monoclinic YSc4GaN6 (P2/m), Vac_N^{×} defect (site 3 of 4), 24-site supercell by r²SCAN => average outward displacement of the defect's nearest neighbors 0.073 Å, largest displacement magnitude among host-lattice atoms 0.084 Å